DFT results

* ZrHfCO [No. 160]: DFT (PBEsol) density of states within about 0.4 eV of the Fermi level 0.290 states/eV per atom
* WMoSi4 [P-1]: DFT (r2SCAN) density of states within about 0.4 eV of the Fermi level 0.096 states/eV per atom
* ordered Si0.5Ge0.5SSe, substitutional antimony impurity at the germanium site (SbGe) in a sheet, doped with 25% antimony: DFT (PBEsol) density of states within about 0.4 eV of the Fermi level 0.146 states/eV per atom
* NbHf5C6 [No. 12]: PW91 density of states within about 0.4 eV of the Fermi level 0.189 states/eV per atom
* ordered Sn0.25Ge0.125Si0.625 [No. 160], neutral tin-on-germanium antisite (SnGe), 32-atom supercell: DFT (r2SCAN) density of states within about 0.4 eV of the Fermi level 0.041 states/eV per atom
* Ti3Nb3Al2C4 [P-3m1]: WC density of states within about 0.4 eV of the Fermi level 0.323 states/eV per atom
* Mo3B2 [No. 127]: DFT (r2SCAN) density of states within about 0.4 eV of the Fermi level 0.486 states/eV per atom
* Zr2InC MAX phase [P63/mmc], Al substituting for In, 1 in 8: DFT (LDA) density of states within about 0.4 eV of the Fermi level 0.338 states/eV per atom
* Al2Zr4CN [No. 164], neutral zirconium vacancy (VZr) (next to 3 C), 32-atom supercell: DFT (PBE) density of states within about 0.4 eV of the Fermi level 0.516 states/eV per atom
* Ni3Mn3AsP2 [No. 174], substitutional aluminum impurity at the nickel site (AlNi), 1/9 substitution: DFT (PBE) (remark: not the ground state) density of states within about 0.4 eV of the Fermi level 0.703 states/eV per atom, spin polarisation near the Fermi level -32.11 %, largest spin moment on one atom 2.495 μB
* B1 NbC, substitutional nitrogen impurity at the carbon site (NC), doped with 3.7% nitrogen: DFT (PBEsol) density of states within about 0.4 eV of the Fermi level 0.364 states/eV per atom
* HfV2Si [No. 225], neutral hafnium-on-vanadium antisite (Hf_V), 32-atom supercell: DFT (PBE) (remark: doubtful: the average over energy may be far from the value at the Fermi level itself, and can even change the other way) density of states within about 0.4 eV of the Fermi level 1.138 states/eV per atom
* IrRuO4 [No. 65], substitutional nitrogen impurity at the oxygen site (NO) (next to 2 Ir and 1 Ru), -1.5% (100) epitaxial strain ({110} in tetragonal indexing), dopant fraction 1/16: LAK density of states within about 0.4 eV of the Fermi level 0.437 states/eV per atom
* VTiSi4 [No. 13], neutral titanium vacancy (Vac_Ti), 24-atom supercell: DFT (PBEsol) density of states within about 0.4 eV of the Fermi level 0.341 states/eV per atom
* NbTi2Hf2N5 [No. 160], substitutional zirconium impurity at the hafnium site (ZrHf) (site 1 of 2), doped with 25% zirconium: DFT (LDA) density of states within about 0.4 eV of the Fermi level 0.375 states/eV per atom
* Hf8C5 [R-3m], neutral H interstitial, 26-atom cell: r2SCAN+rVV10 (remark: doubtful: the average over energy may be far from the value at the Fermi level itself, and can even change the other way) density of states within about 0.4 eV of the Fermi level 0.343 states/eV per atom